Calculated properties

clean AlN(000-1)-2×2 with Al adatoms, neutral Sb atom on N's site, 1.00 nm² cell by r²SCAN+rVV10 (remark: includes a rearrangement of the surface) -> mean length of the Sb atom's bonds to the host (in the top atomic layer (a site that bears an adatom)) 2.74 Å, mean nearest-neighbour Sb–host distance at a threefold site of the top atomic layer 2.75 Å, d_mean of the Sb–host bonds, Sb in the 3rd atomic layer 2.45 Å